## bare Si(100), with buckled dimers (p(2×2)), C atom (bonded to 3 H and O) of intact adsorbed MeOH, coverage 0.85 per nm²
r2SCAN+rVV10 results
bond length d(C-H): 1.09 Å
bond length d(C-O): 1.47 Å
height along the surface normal, measured from the adsorbate-free slab's topmost heavy atom: 1.5 Å

## dried amorphous SiO2, with strained, exposed Si and 1.4 free OH per nm², C atom (in C3H7O; bonded to H, O and 2 C) of reacted iPrOH (split into C3H7O (on Si) and H (on O)), coverage 0.69 per nm²
r2SCAN+rVV10 results
remark: one small patch, and a learned potential made the glass; the surface is metastable, as it has a lower form; other products may be lower
bond length d(C-H): 1.10 Å
bond length d(C-O): 1.46 Å
interatomic distance between bonded C atoms: 1.51 Å
height along the surface normal, measured from the adsorbate-free slab's topmost heavy atom: 1.1 Å

## gaseous N,N'-di-tert-butylacetamidine (HtBu-amd), C atom (bonded to 3 H and C; C-C 1.53 Å; the highest in binding energy of 3 such), isolated molecule
r2SCAN+rVV10 results
bond length d(C-H): 1.09 Å

## clean Mo(110), C atom (bonded to H and 2 C, and to 2 Mo of the surface; one of 2 alike) of intact adsorbed pyrrole, θ = 0.89 nm⁻²
r2SCAN+rVV10 results
bond length d(C-H): 1.08 Å
smallest bond length d(C–C): 1.47 Å
largest bonded C–C distance: 1.48 Å
shortest C–Mo_surf bond distance: 2.39 Å
largest C(adsorbate)–Mo(surface) bond distance: 2.45 Å
height along the surface normal, measured from the adsorbate-free slab's topmost heavy atom: 2.1 Å

## gaseous fluorodimethylaluminium (AlMe2F), C atom (bonded to 3 H and Al; one of 2 alike), one molecule in free space
r2SCAN+rVV10 results
bond length d(C-H): 1.09 Å
bond length d(C-Al): 1.94 Å

## 4H-SiC, C_i-H_i associate, 4H structure, charge state -1, defect point group C1
r2SCAN results
remark: further local modes may be missing
C-H bond distance at the defect site: 1.087 Å
total spin magnetic moment: 0 μ_B

## Ir(111)-(2×2) with 0.25 ML of O in fcc sites, C atom (in C5H5Ru; bonded to H, 2 C and Ru; one of 5 alike) of the adsorbed product of the step RuCp2 → Ru(C5H5)* + C5H5*, θ = 0.98 nm⁻²
r2SCAN+rVV10 results
remark: the product may have lower forms
bond length d(C-H): 1.08 Å
interatomic distance between bonded C atoms: 1.43 Å
bond length d(C-Ru): 2.20 Å
height along the surface normal, measured from the adsorbate-free slab's topmost heavy atom: 3.0 Å

## bare RuAl(110), C atom (in C8H12Pt; bonded to H and 2 C, and to Ru of the surface; C-C 1.46 to 1.47 Å, C-surface Ru 2.33 Å) of reacted Pt(MeCp)Me3 (split into C8H12Pt (on Al and Ru), CH3 (on Al and Ru) and H (on Ru)), coverage 1.00 per nm²
r2SCAN+rVV10 results
remark: other products may be lower
bond length d(C-H): 1.08 Å
height along the surface normal, measured from the adsorbate-free slab's topmost heavy atom: 2.4 Å

## TiN(111) slab capped by a complete O plane in place of the next N plane, with one O–H bond per three capping O atoms, C atom (in C6H16N, which has no bond to the surface; bonded to 3 H and C; one of 3 alike) of reacted NEt3 (turned into C6H16N (with H from the slab, with no bond to the surface)), θ = 1.08 nm⁻²
r2SCAN+rVV10 results
remark: an idealized termination; other products may be lower
bond length d(C-H): 1.09 Å
interatomic distance between bonded C atoms: 1.52 Å
height along the surface normal, measured from the adsorbate-free slab's topmost heavy atom: 2.8 Å

## amorphous HfO2 with 6.7 OH per nm², C atom (bonded to H, O and C, and to O of the surface) of intact adsorbed MeCHO, coverage 0.84 per nm²
r2SCAN+rVV10 results
remark: one small patch, and a learned potential made the glass; a bond of the surface opens
bond length d(C-H): 1.10 Å
bond length d(C-O): 1.39 Å
interatomic distance between bonded C atoms: 1.50 Å
bond length between adsorbate C and surface O: 1.45 Å
height along the surface normal, measured from the adsorbate-free slab's topmost heavy atom: -0.7 Å

## clean Co(0001), C atom (in C6H15NSi; bonded to H, N and 2 C; one of 2 alike) of reacted SiH3(NiPr2) (split into C6H15NSi (on Co) and 2 × H (on Co)), θ = 1.19 nm⁻²
r2SCAN+rVV10 results
remark: other products may be lower
bond length d(C-H): 1.10 Å
bond length d(C-N): 1.48 Å
interatomic distance between bonded C atoms: 1.52 Å
height along the surface normal, measured from the adsorbate-free slab's topmost heavy atom: 3.8 Å

## clean α-Al2O3(0001), C atom (bonded to 3 H and C; one of 6 alike) of intact adsorbed SiH2(NHtBu)2, θ = 0.73 nm⁻²
r2SCAN+rVV10 results
remark: partly dissociated, with a bond stretched by over 18%; a bond of the surface opens
bond length d(C-H): 1.09 Å
interatomic distance between bonded C atoms: 1.53 Å
height along the surface normal, measured from the adsorbate-free slab's topmost heavy atom: 3.3 Å

## gaseous diisopropylzinc (Zn(iPr)2), C atom (bonded to H, 2 C and Zn; one of 2 alike), one molecule in free space
r2SCAN+rVV10 results
bond length d(C-H): 1.10 Å
interatomic distance between bonded C atoms: 1.53 Å
bond length d(C-Zn): 1.94 Å

## gaseous triethoxyphosphine (P(OEt)3), C atom (bonded to 3 H and C; one of 3 alike), one molecule in free space
r2SCAN+rVV10 results
bond length d(C-H): 1.09 Å
interatomic distance between bonded C atoms: 1.51 Å

## bare wurtzite ZnO(10-10), C atom (in C4H12HfN2; bonded to 3 H and N; C-N 1.46 Å) of the adsorbed product of the step Hf(NMe2)3* → Hf(NMe2)2* + NMe2* (earlier: Hf(NMe2)4 dissociates at its bond to NMe2), coverage 0.75 per nm²
r2SCAN+rVV10 results
remark: the product may have lower forms
bond length d(C-H): 1.10 Å
height along the surface normal, measured from the adsorbate-free slab's topmost heavy atom: 2.7 Å

## clean W(110), C atom (in CH3O2S; bonded to 3 H and S) of reacted MeSO3H (split into CH3O2S (on W) and OH (on W)), θ = 0.88 nm⁻²
r2SCAN+rVV10 results
remark: other products may be lower
bond length d(C-H): 1.09 Å
bond length d(C-S): 1.78 Å
height along the surface normal, measured from the adsorbate-free slab's topmost heavy atom: 3.7 Å

## clean AlN(10-10), C atom (bonded to H and 2 O, and to N of the surface) of intact adsorbed HCOOH, θ = 1.08 nm⁻²
r2SCAN+rVV10 results
remark: at best metastable, as a reacted form is lower
bond length d(C-H): 1.10 Å
bond length d(C-O): 1.40 Å
bond length between adsorbate C and surface N: 1.50 Å
height along the surface normal, measured from the adsorbate-free slab's topmost heavy atom: 1.5 Å

## Ru(0001) with one hcp-bound O atom per four top-layer Ru atoms (2×2 periodicity), C atom (in C10H9Ru; bonded to H, 2 C and Ru; one of 8 alike) of the adsorbed product of the step RuCp2 → C10H9Ru* + H* (RuCp2 dissociates at a C-H bond of a ring), θ = 0.99 nm⁻²
r2SCAN+rVV10 results
remark: the product may have lower forms
bond length d(C-H): 1.08 Å
interatomic distance between bonded C atoms: 1.43 Å
bond length d(C-Ru): 2.18 Å
height along the surface normal, measured from the adsorbate-free slab's topmost heavy atom: 4.3 Å

## bare C54-TiSi2(001), C atom (bonded to 3 H and O) of intact adsorbed MeOH, coverage 0.64 per nm²
r2SCAN+rVV10 results
remark: the thin slab distorts; the surface is metastable, as it has a lower form
bond length d(C-H): 1.09 Å
bond length d(C-O): 1.44 Å
height along the surface normal, measured from the adsorbate-free slab's topmost heavy atom: 3.2 Å

## gaseous trimethyl(methylcyclopentadienyl)platinum (Pt(MeCp)Me3), C atom (bonded to H, 2 C and Pt; C-C 1.43 Å, C-Pt 2.33 Å; one of 2 alike), one molecule in free space
r2SCAN+rVV10 results
bond length d(C-H): 1.08 Å

## bare non-crystalline InGaZnO4, C atom (bonded to 3 H and N; one of 6 alike) of intact adsorbed SiH(NMe2)3, θ = 0.86 nm⁻²
r2SCAN+rVV10 results
remark: one small patch, and a learned potential made the glass; at best metastable, as a reacted form is lower; a bond of the surface opens
bond length d(C-H): 1.09 Å
bond length d(C-N): 1.47 Å
height along the surface normal, measured from the adsorbate-free slab's topmost heavy atom: 0.3 Å

## gaseous 1-methylcyclopentadiene (MeCpH), C atom (bonded to H and 2 C; C-C 1.35 to 1.46 Å; the higher in binding energy of 2 such), one molecule in free space
r2SCAN+rVV10 results
bond length d(C-H): 1.08 Å

## clean β-Si3N4(0001) surface, C atom (in C2H5O; bonded to 2 H, O and C) of reacted EtOH (split into C2H5O (on Si) and H (on N)), θ = 0.67 nm⁻²
r2SCAN+rVV10 results
remark: the surface is metastable, as it has a lower form; other products may be lower
bond length d(C-H): 1.09 Å
bond length d(C-O): 1.43 Å
interatomic distance between bonded C atoms: 1.51 Å
height along the surface normal, measured from the adsorbate-free slab's topmost heavy atom: 2.0 Å

## hydroxylated monoclinic ZrO2(-111), with 4.5 bridging OH per nm², C atom (in C4H9S; bonded to 2 H, C and S) of reacted BuSH (split into C4H9S (on Zr) and H (on O)), coverage 0.75 per nm²
r2SCAN+rVV10 results
remark: other products may be lower
bond length d(C-H): 1.09 Å
interatomic distance between bonded C atoms: 1.52 Å
bond length d(C-S): 1.83 Å
height along the surface normal, measured from the adsorbate-free slab's topmost heavy atom: 2.0 Å